Simulation summary

the gas-phase dissociative electron attachment e⁻ + ZrCl4(CO) → ZrCl3(CO)⁻ + Cl was studied in B2GP-PLYP-D3(BJ)//ωB97X-D3(BJ) (remark: not checked against measurements), where its 0 K thermochemical threshold energy equals 2.18 eV.
a free pair of neutral xenon and barium atoms (energies in the center-of-mass system, collision at zero impact parameter, lowest state found) was studied in scalar-relativistic LDA (remark: not checked against measurements), where its turning-point distance for a collision energy of 1000 eV equals 0.752 angstrom and its turning-point distance for a collision energy of 3000 eV equals 0.538 angstrom.
interstitial O in amorphous In-Ga-Zn oxide (In:Ga:Zn = 1:3:6) (at a site where it rests at charge 0 as a peroxide ion, with O bonded to Zn at 2.04 Å, In at 2.27 Å, Zn at 2.34 Å, and O bonded to Zn at 1.99 Å, Zn at 2.12 Å) was studied in HSE06 (remark: a learned potential made the glass; not checked against measurements, and a related check on crystals missed; a single hole may be bound too weakly; one site in one model), where its E_CBM - E(0/1-) equals 0.88 eV, its E_CBM - E(1-/2-) equals 1.26 eV, its E(0/1-) - E_VBM equals 1.65 eV and its E(1-/2-) - E_VBM equals 1.27 eV.
An O atom (neighbours Ga at 1.86 Å (which has 4 O), In at 2.06 Å (6 O), In at 2.17 Å (6 O); 3.73 Å from the defect) at an O vacancy holding one H (charge -1; as H on metal; the missing O was bonded to 3 In and 1 Ga; nearest metals In at 1.6 Å, In at 1.7 Å, In at 2.5 Å, In at 3.3 Å and In at 3.4 Å) in amorphous In-Ga-Zn oxide (In:Ga:Zn = 4:1:1) was studied in LAK on r2SCAN geometries (remark: such values missed their lab check; a learned potential made the glass; it may ionize in a larger cell; metals trap two of the electrons, and in HSE06 such forms are almost never as stable as charge +1), where its electric quadrupole coupling constant C_Q of the O-17 nucleus equals 4.15 MHz and its quadrupolar asymmetry parameter η_Q equals 0.30.